First-principles data

1. amorphous HfO2 with 6.7 OH per nm², reaction [C6H6N]* + GaCl3 → Cl* + [C6H6N]GaCl2 at a full inhibitor layer of aniline (bound by aniline + OH* → C6H6N* + H2O; 4.2 per nm²), 1.19 nm² cell, gas at 10 Pa: transition-state theory on optB88-vdW//r2SCAN+rVV10 (remark: not checked against measurements; from a constrained structure, not a true saddle; one patch of a glass that a learned potential made; the top may be a constrained point on the way into the layer; with estimated vibrations) Arrhenius activation energy of the surface reaction starting from the adsorbed state at 250 °C 0.95 eV, decadic logarithm of the rate coefficient in s⁻¹ for reaction out of the adsorbed state at 250 °C 4.0, log10 of the reactive sticking probability at 250 °C -4.3
2. non-crystalline SiO₂ with 4.1 surface OH groups per square nanometer, reaction O-[C5H10F3Si]* + MoCl5 → O-MoCl4* + [C5H10F3Si]Cl at a full inhibitor layer of (dimethylamino)dimethyl(3,3,3-trifluoropropyl)silane (bound by SiMe2(C2H4CF3)(NMe2) + H* → SiC5H10F3* + C2H7N; 2.1 per nm²), less one molecule per cell,, supercell area of 1.45 nm²: rev-vdW-DF2//r2SCAN+rVV10 (remark: not checked against measurements; one patch of a glass that a learned potential made; the slab has a lower form) apparent activation energy relative to the separated reactants 1.49 eV, activation barrier relative to the adsorbed state 2.20 eV, reaction energy from the separated reactants to the adsorbed products 0.38 eV, energy of the separated products relative to the separated reactants 0.09 eV
3. clean W(110) surface, reaction MoOCl4 → MoOCl3* + Cl* at a full inhibitor layer of aniline (bound by aniline → C6H6N* + ½ H2; 2.7 per nm²), supercell area of 1.48 nm²: r2SCAN+rVV10 d(Mo–Cl) of the reacting pair at the TS 3.31 angstrom, d(Mo–W) of the reacting pair at the TS 3.94 angstrom, d(Cl–W) of the reacting pair at the TS 2.39 angstrom
4. clean TiN(100), reaction Ru(EtCp)(NC4H4) → C11H12NRu* + H* (by C-H scission, with the H going to the surface's N; Ru(EtCp)(NC4H4) = (ethylcyclopentadienyl)(pyrrolyl)ruthenium), supercell area of 1.16 nm²: r2SCAN+rVV10 (remark: this method missed its lab check on barriers; a lower, reacted state exists; crowded by its periodic images) activation barrier relative to the adsorbed state 0.99 eV